Simulation summary

Calculations on a surface O atom (bonded to 2 Zr, and to Si of the adsorbate; level with the adsorbate-free surface's top heavy atom) beside intact adsorbed Si2H6 on bare monoclinic-phase ZrO2 (-111) substrate (coverage 0.75 per nm²) with r2SCAN on r2SCAN+rVV10 geometries (remark: at best metastable, as a reacted form is lower) yield a Bader charge on O in the ground state of -1.46 e and an O Bader charge (core-hole state, incl. hole charge) of -0.89 e.
Calculations on La-site Y complexed with an interstitial H atom in A-type La2O3 (charge +1, atom: O with 1 H at 0.98 Å, 5 La at 2.71 to 2.93 Å, 1 O at 2.87 Å and 1 Y at 3.09 Å, 1.0 Å from the defect) with r2SCAN meta-GGA yield a ground-state Bader charge of O of -1.40 e and a shift in the QTAIM atomic charge of O from its value in the defect-free crystal of 0.04 e.
Calculations on an O atom (bonded to Mo, and to Pd of the surface) of intact adsorbed MoO2Cl2 on bare Pd(111) slab (coverage 0.95 per nm²) with r2SCAN on r2SCAN+rVV10 geometries (remark: at best metastable, as a reacted form is lower) yield a Bader charge on O in the ground state of -0.81 e, an O Bader charge (core-hole state, incl. hole charge) of -0.61 e and a ΔN_Bader of the adsorbate (core-hole state minus ground state, overestimates charge transfer) of 0.86.
With r2SCAN on r2SCAN+rVV10 geometries, we obtain for a surface O atom (bonded to 3 Zn, and to B of the adsorbate; 0.1 Å above the adsorbate-free surface's top heavy atom) beside reacted BCl3 (split into BCl2 (on O and Zn) and Cl (on Zn)) on bare wurtzite ZnO(10-10) (coverage 0.75 per nm²) (remark: other products may be lower) a Bader charge on O in the ground state of -1.49 e and an O Bader charge (core-hole state, incl. hole charge) of -0.91 e.
Calculations on Ga-site Li complexed with Ga-site Li in beta-Ga2O3 in C2/m, monoclinic (charge 0, on the Ga site with 4 O at 1.84 to 1.87 Å, atom: O with 1 O at 1.50 Å, 2 Ga at 1.96 to 2.14 Å and 1 Li at 2.05 Å, 2.1 Å from the defect) with r2SCAN meta-GGA yield a ground-state Bader charge of O of -0.71 e and a shift in the QTAIM atomic charge of O from its value in the defect-free crystal of 0.59 e.
Calculations on Ga on Hf's site next to La on Zr's site in HfZrO4 in Pc (polar orthorhombic phase, Hf and Zr in alternate (001) planes, charge -2, atom: O with 1 Hf at 2.03 Å and 2 Zr at 2.11 to 2.12 Å, 2.7 Å from the defect) with r2SCAN meta-GGA yield a ground-state Bader charge of O of -1.29 e and a shift in the QTAIM atomic charge of O from its value in the defect-free crystal of 0.05 e.
Calculations on an O atom (in C2H2F3O2; bonded to H and C) of reacted CF3COOH (turned into C2H2F3O2 (with H from the slab, on Si)) on Si(111), with one H on each top Si atom (coverage 0.87 per nm²) with r2SCAN on r2SCAN+rVV10 geometries (remark: other products may be lower) yield a Bader charge on O in the ground state of -1.18 e, an O Bader charge (core-hole state, incl. hole charge) of -0.73 e and a ΔN_Bader of the adsorbate (core-hole state minus ground state, overestimates charge transfer) of 0.12.
Calculations on Mg on In's site next to Zr on In's site in bixbyite In2O3 in Ia-3 (charge 0, on the In site with 6 O at 2.18 Å and the In site with 6 O at 2.13 to 2.23 Å) with r2SCAN meta-GGA yield a mean Bader charge per atom for 2 O atoms lying 1.4 Å from the defect center of -1.35 e, a Bader partial charge q on one oxygen atom lying 2.5 Å from the defect center of -1.33 e, a mean Bader charge per atom for 2 O atoms lying 2.8 Å from the defect center of -1.33 e, a Bader partial charge q on one oxygen atom lying 2.9 Å from the defect center of -1.32 e, a Bader partial charge q on one indium atom lying 2.9 Å from the defect center of 1.93 e and a Bader partial charge q on one oxygen atom lying 3.1 Å from the defect center of -1.32 e.
Calculations on a surface O atom (bonded to O and 2 Ti; 1.5 Å below the adsorbate-free surface's top heavy atom) beside reacted XeF2 (split into Xe (with no bond to the surface) and 2 × F (on Ti)) on surface-hydroxylated anatase TiO2(001) (4.7 OH_t/nm²) (coverage 0.78 per nm²) with r2SCAN on r2SCAN+rVV10 geometries (remark: the real surface's full reconstruction is left out; other products may be lower) yield a Bader charge on O in the ground state of -0.56 e and an O Bader charge (core-hole state, incl. hole charge) of -0.34 e.
With r2SCAN on r2SCAN+rVV10 geometries, we obtain for an O atom (bonded to C and Hf, and to Ru of the surface; one of 2 alike) of intact adsorbed Hf(OtBu)4 on O-precovered Ru(0001) (0.25 ML, hcp sites, 2×2) (coverage 0.57 per nm²) (remark: a bond of the surface opens) a Bader charge on O in the ground state of -1.16 e, an O Bader charge (core-hole state, incl. hole charge) of -0.72 e, a ΔN_Bader of the adsorbate (core-hole state minus ground state, overestimates charge transfer) of 0.45 and a difference between the highest and lowest initial-state O 1s shifts of like atoms of 0.16 eV.
Calculations on a surface O atom (bonded to Si, and to Ge of the adsorbate; 0.3 Å below the adsorbate-free surface's top heavy atom) beside the adsorbed product of the step O-GeCl3* + Sb(SiMe3)3 → O-GeCl2(Sb(SiMe3)2)* + SiMe3Cl (earlier: GeCl4 binds at O-H and loses Cl as HCl) on (101) surface of α-cristobalite SiO2 with a single-silanol density of 4.9 nm⁻² (coverage 0.61 per nm²) with r2SCAN on r2SCAN+rVV10 geometries (remark: the product may have lower forms; less sure, as electrons probably drifted into a level that the hole pulls down) yield an O Bader charge (core-hole state, incl. hole charge) of -0.85 e.
With r2SCAN on r2SCAN+rVV10 geometries, we obtain for a surface O atom (bonded to 2 Hf, and to Zr of the adsorbate; 0.1 Å above the adsorbate-free surface's top heavy atom) beside intact adsorbed Zr(NMe2)4 on bare monoclinic-phase HfO2 (-111) substrate (coverage 0.76 per nm²) a Bader charge on O in the ground state of -1.31 e and an O Bader charge (core-hole state, incl. hole charge) of -0.80 e.
Calculations on an O atom (bonded to C and Si, and to Ta of the surface; O-C 1.44 Å, O-Si 1.70 Å, O-surface Ta 2.23 Å) of intact adsorbed Si(OEt)4 on clean, distorted cubic TaN(100) surface (coverage 0.65 per nm²) with r2SCAN on r2SCAN+rVV10 geometries (remark: the thin slab distorts; the surface is metastable, as it has a lower form) yield a Bader charge on O in the ground state of -1.38 e.
With r2SCAN on r2SCAN+rVV10 geometries, we obtain for a surface O atom (bonded to Ge, and to Al of the adsorbate; level with the adsorbate-free surface's top heavy atom) beside the adsorbed product of the step O-H* + AlMe3 → O-AlMe2* + CH4 on Ge(100)-(2×1) with every dimer capped by one OH and one H, the OH groups aligned on one side of the row (coverage 0.78 per nm²) (remark: the product may have lower forms) a Bader charge on O in the ground state of -1.41 e and an O Bader charge (core-hole state, incl. hole charge) of -0.83 e.
Calculations on O-site F complexed with the Sn vacancy in romarchite (SnO) (charge -1) with r2SCAN meta-GGA yield a mean Bader charge per atom for 2 O atoms lying 2.4 Å from the defect center of -1.28 e, a mean Bader charge per atom for 2 Sn atoms lying 2.8 Å from the defect center of 1.33 e, a Bader partial charge q on one tin atom lying 3.0 Å from the defect center of 1.33 e, a Bader partial charge q on one oxygen atom lying 3.1 Å from the defect center of -1.28 e, a mean Bader charge per atom for 2 O atoms lying 3.4 Å from the defect center of -1.31 e and a mean Bader charge per atom for 3 Sn atoms lying 3.8 Å from the defect center of 1.32 e.
Calculations on Y-site Al complexed with Y-site Zr in cubic Y2O3 (charge -1, on the Y site with 6 O at 2.25 to 2.33 Å, atom: O with 1 Al at 1.86 Å, 1 Zr at 2.23 Å and 2 Y at 2.34 to 2.45 Å, 1.9 Å from the defect) with r2SCAN meta-GGA yield a ground-state Bader charge of O of -1.55 e and a shift in the QTAIM atomic charge of O from its value in the defect-free crystal of -0.08 e.
With r2SCAN on r2SCAN+rVV10 geometries, we obtain for a surface O atom (bonded to H and Ga, and to Ti of the adsorbate; donating an H bond to O; 1.4 Å below the adsorbate-free surface's top heavy atom) beside the adsorbed product of the step O-Ti(OiPr)3* + H2O → O-Ti(OH)(OiPr)2* + iPrOH (earlier: Ti(OiPr)4 binds at O-H and loses OiPr as iPrOH) on amorphous InGaZnO4 with 6.9 OH groups/nm² (coverage 0.86 per nm²) (remark: one small patch, and a learned potential made the glass; the surface is metastable, as it has a lower form; the product may have lower forms) a Bader charge on O in the ground state of -1.32 e and an O Bader charge (core-hole state, incl. hole charge) of -0.86 e.
With r2SCAN on r2SCAN+rVV10 geometries, we obtain for a surface O atom (bonded to Ir, and to W of the adsorbate; 0.8 Å above the adsorbate-free surface's top heavy atom) beside intact adsorbed WOCl4 on Ir(111), with a quarter layer of O in fcc hollows (2×2) (coverage 0.98 per nm²) (remark: partly dissociated, with a bond stretched by over 18%; at best metastable, as a reacted form is lower; a bond of the surface opens) a Bader charge on O in the ground state of -0.95 e and an O Bader charge (core-hole state, incl. hole charge) of -0.66 e.
Calculations on a surface O atom (bonded to 2 Al, and to Zr of the adsorbate; 0.2 Å above the adsorbate-free surface's top heavy atom; one of 2 alike) beside intact adsorbed ZrCl4 on clean amorphous Al2O3 surface (coverage 0.90 per nm²) with r2SCAN on r2SCAN+rVV10 geometries (remark: one small patch, and a learned potential made the glass; at best metastable, as a reacted form is lower) yield a Bader charge on O in the ground state of -1.53 e, an O Bader charge (core-hole state, incl. hole charge) of -0.89 e and a difference between the highest and lowest initial-state O 1s shifts of like atoms of 0.20 eV.
Calculations on an extra O atom in amorphous Pd80Si20 (in one cell, at the most stable site, with nearby atoms Si 1.65, Pd 2.22, Pd 2.23, Pd 2.33 Å away) with r2SCAN meta-GGA (remark: a learned potential made the glass) yield a Bader charge Q_B of oxygen of -1.30 e, an approximate partial volume of O of 8.7 Å³ and a max. displacement u_max of the host atoms (reached by Pd) of 0.39 Å.
Calculations on Si-site Al complexed with Hf-site Ti in HfSiO4 in I4_1/amd, tetragonal (charge -1, atom: O with 1 Al at 1.75 Å, 1 Ti at 1.89 Å and 1 Hf at 2.27 Å, 1.7 Å from the defect) with r2SCAN meta-GGA yield a ground-state Bader charge of O of -1.32 e and a shift in the QTAIM atomic charge of O from its value in the defect-free crystal of 0.16 e.
Calculations on one additional O atom incorporated in an amorphous W2C matrix (in one cell, at the most stable site, with nearby atoms W 2.08, W 2.14, W 2.14, W 2.15 Å away) with r2SCAN meta-GGA (remark: a learned potential made the glass) yield a Bader charge Q_B of oxygen of -1.19 e, an approximate partial volume of O of 6.1 Å³ and a max. displacement u_max of the host atoms (reached by W) of 1.45 Å.
With r2SCAN on r2SCAN+rVV10 geometries, we obtain for an O atom (bonded to 3 Co of the surface) of reacted SOCl2 (split into S (on Co), O (on Co) and 2 × Cl (on Co)) on bare Co(0001) slab (coverage 1.19 per nm²) (remark: other products may be lower) a Bader charge on O in the ground state of -0.96 e, an O Bader charge (core-hole state, incl. hole charge) of -0.70 e, a site-resolved O spin moment in the electronic ground state of 0.21 μB, a m_spin at the O site (core hole present) of 0.10 μB and a ΔN_Bader of the adsorbate (core-hole state minus ground state, overestimates charge transfer) of 0.77.
Calculations on the O_Si substitutional defect at a (0001) double Shockley SF (DSSF) with (6,2) stacking in SiC in P6_3mc, hexagonal (4H polytype, Zhdanov numbers counted towards the Si face, charge 0) with r2SCAN (VASP) yield a Bader charge of O at the site nearest the fault plane of -0.7 e, a distance from O on the site closest to the fault plane to its nearest C neighbor of 1.609 Å, an O off-site displacement (site nearest the fault plane) of 0.39 Å, an oxygen Bader net charge away from the fault (bulk-like site) of -0.7 e, a shortest O–C bond length far from the fault of 1.609 Å and an off-site shift Δr(O) at a site remote from the fault of 0.38 Å.
With r2SCAN on r2SCAN+rVV10 geometries, we obtain for a surface O atom (bonded to 2 Ta, and to Al of the adsorbate; 1.9 Å below the adsorbate-free surface's top heavy atom) beside the adsorbed product of the step O-H* + AlCl3 → O-AlCl2* + HCl on amorphous Ta2O5 with 4.7 OH per nm² (coverage 0.79 per nm²) (remark: one small patch, and a learned potential made the glass; the surface is metastable, as it has a lower form; the product may have lower forms) a Bader charge on O in the ground state of -1.34 e and an O Bader charge (core-hole state, incl. hole charge) of -0.81 e.
Calculations on an O atom (in OH; bonded to H, and to 2 Al of the surface) of the adsorbed product of the step H2O → OH* + H* (H2O dissociates at a bond to H) on bare Al(111) slab (coverage 0.91 per nm²) with r2SCAN on r2SCAN+rVV10 geometries (remark: the product may have lower forms) yield a Bader charge on O in the ground state of -1.64 e, an O Bader charge (core-hole state, incl. hole charge) of -1.04 e and a ΔN_Bader of the adsorbate (core-hole state minus ground state, overestimates charge transfer) of 0.33.
Calculations on an O atom (bonded to Mo; accepting an H bond from O; one of 2 alike) of intact adsorbed MoO2Cl2 on hydroxylated MgO(111) substrate with 13.1 × 10¹⁴ bridging OH groups/cm² (coverage 1.09 per nm²) with r2SCAN on r2SCAN+rVV10 geometries (remark: a bond of the surface opens; less sure, as electrons probably drifted into a level that the hole pulls down) yield an O Bader charge (core-hole state, incl. hole charge) of -0.55 e and a ΔN_Bader of the adsorbate (core-hole state minus ground state, overestimates charge transfer) of 0.26.